According to DFT (PBEsol), W substituting for Sc at the coincidence interface of Al3Sc(111) with Ru(0001) (one solute atom per 0.87 nm², matched at 3:13 surface cells, rotated by 16.1°, Ru strained by 2.7% and 2.7%) (remark: the same calculation in r2SCAN missed its lab check; an idealized interface, with no sites tried inside the Ru; the conductor would break within itself first) has a Δ(2γ_int) per solute atom in the Rice-Wang model, solute on the Ru fracture surface (negative = embrittling) of 3.00 eV.
At the DFT (PBEsol) level, interstitial B at the coincidence interface of Al-terminated θ-CuAl2(001) with Ti(0001) (one solute atom per 1.08 nm², matched at 3:15 surface cells, rotated by 15°, Ti strained by 0.1% and -3.6%) (remark: the same calculation in r2SCAN missed its lab check; an idealized interface, with no sites tried inside the Ti; the partner has distorted; may depend strongly on the coverage; the interface was relaxed in a higher electronic state; a lower, rearranged form isn't counted; the conductor would break within itself first; the fracture surfaces are metastable) shows a Δ(2γ_int) per solute atom in the Rice-Wang model, solute on the Ti fracture surface (negative = embrittling) of 0.64 eV.
At the DFT (r2SCAN) level, Sn at the Cu(001)/TiN(001) coincidence interface (one solute atom per 0.83 nm², matched at 13:9 surface cells, rotated by 33.7°, TiN strained by 1.5% and 1.5%) (remark: this method missed its lab check; an idealized interface, with no sites tried inside the TiN) shows a free-surface minus interface segregation energy per solute atom (Rice-Wang, negative = embrittling), with the solute on the TiN fracture surface of 0.80 eV and a change in work of separation per unit area, solute on the TiN fracture surface of 0.15 J m⁻².
According to DFT (r2SCAN), Sn substituting for Ir at the Σ5 (310)[001] symmetric tilt grain boundary in IrAl with the CsCl structure (one solute atom per 0.85 nm²) (remark: not checked against measurements) has a change in Griffith work of interfacial separation per solute atom (Rice-Wang, negative if embrittling), solute at the energetically preferred site on either fracture surface of -2.70 eV, a segregation-induced change in ideal work of fracture per unit area, solute at its most stable site on either fracture surface of -0.51 J m⁻² and a ΔE_seg,surf vs substitutional site in bulk IrAl, most stable site on either fracture surface, negative if bound of -5.61 eV.